ZrTi$_2$N$_3$ (C2/m) | r²SCAN | average DOS within approximately ±0.4 eV of the Fermi level: 0.400 states/eV per atom
Cr$_3$Pd (Pm-3n) | PBEsol+SOC | average DOS within approximately ±0.4 eV of the Fermi level: 1.347 states/eV per atom